Computed values

With DFT (r2SCAN), we obtain for an N dangling bond (backed by two Si) near the interface of Si4O5N2 on Si(001) (3.7 Å into the amorphous Si4O5N2 from interface 2, total charge 0, reaction: N-H → bare N + H on a nearby anion) (remark: one path at one site in one model; only H's modes are counted; not checked against measurements) a zero-point correction to the forward barrier (with hydrogen) of -0.091 eV, a zero-point correction to the forward barrier (with deuterium) of -0.064 eV, a zero-point correction to the reverse barrier (with hydrogen) of -0.089 eV, a zero-point correction to the reverse barrier (with deuterium) of -0.063 eV, a zero-point correction to the reaction energy (with hydrogen) of -0.002 eV and a zero-point correction to the reaction energy (with deuterium) of -0.001 eV. With PW6B95-D3(BJ)//ωB97X-D3(BJ), we obtain for the homogeneous gas-phase protolytic reaction between NbBr5 and N2H4 producing Nb(NH2NH)Br4 and HBr (remark: the same calculation in ωB97M-V missed its lab check on activation energies) a transition-state enthalpy at 298 K (relative to the separated reactants, singlet path, step 2 of 2) of -41.4 kJ/mol. With hybrid DFT (HSE06), we obtain for wurtzite AlN with 25% Ca and 25% Ti on the cation sublattice (stress-free, one quasi-random Al24Ca12Ti12N48 cell) (remark: not checked against measurements) a lattice constant a of 3.334 Å and a lattice constant c of 5.124 Å. With HSE06 ΔSCF on r2SCAN geometries, we obtain for an Au–H defect pair (Au_Si–H_i) in diamond cubic Si (charge -2, atom: Au with 1 H at 1.62 Å and 4 Si at 2.37 to 2.40 Å, part of the defect) (remark: such values missed their lab check, which had only other elements; the reference defect: the ground state's spin is unsure; one k-point can split like atoms by about 0.3 eV; the frozen core may make Au's shifts too large) a core-level Au 4f binding-energy shift (relative to Au on Si's site at charge -1) of -0.05 eV. With HSE06 ΔSCF on r2SCAN+rVV10 geometries, we obtain for a C atom (bonded to H, 2 C and Hf; one of 8 alike) of intact adsorbed Hf(MeCp)2Me(OMe) on hydroxylated monoclinic HfO2(-111), with 2.3 terminal OH and 2.3 bridging OH per nm² (coverage 0.76 per nm²) (remark: its lab check passed, but had no case like this) a core-level C 1s binding energy (from the vacuum level of the adsorbate-free surface, calibrated to one measured line) of 289.64 eV. Calculations on a vacancy of Se next to a vacancy of W in 2H-WSe2 (space group P63/mmc) (2H polytype, at the measured lattice, charge 0) with DFT (r2SCAN) yield a Bader charge of Se (one atom 0.2 Å from the defect's centre) of -0.43 e, a Bader charge of W (mean over 2 atoms 2.3 Å from the defect's centre) of 1.02 e, a Bader charge of Se (mean over 2 atoms 3.2 Å from the defect's centre) of -0.49 e, a Bader charge of Se (mean over 2 atoms 3.3 Å from the defect's centre) of -0.50 e, a Bader charge of W (one atom 3.6 Å from the defect's centre) of 1.17 e and a Bader charge of Se (mean over 4 atoms 3.6 Å from the defect's centre) of -0.56 e. Calculations on a Cr atom occupying a Hf lattice site (Cr_Hf) in ordered Hf0.5Zr0.5O2 (space group No. 65) with r2SCAN with HSE06 band edges (remark: this method missed its lab check) yield a highest stable charge of 2 e. Calculations on N(CH3)2/Al3Ti(110) adlayer system with Al termination (1.4 nm² cell) with rev-vdW-DF2 (remark: not checked against measurements) yield a mean formation energy per adsorbate (0.7 per nm², against CH4(g), NH3(g) and H2(g)) of 0.75 eV, a mean formation energy per adsorbate (1.4 per nm², against CH4(g), NH3(g) and H2(g)) of 0.75 eV, a mean formation energy per adsorbate (2.1 per nm², against CH4(g), NH3(g) and H2(g)) of 0.78 eV, a mean formation energy per adsorbate (2.9 per nm², against CH4(g), NH3(g) and H2(g)) of 0.83 eV, a mean formation energy per adsorbate (3.6 per nm², against CH4(g), NH3(g) and H2(g)) of 0.90 eV and a mean formation energy per adsorbate (4.3 per nm², against CH4(g), NH3(g) and H2(g)) of 0.96 eV.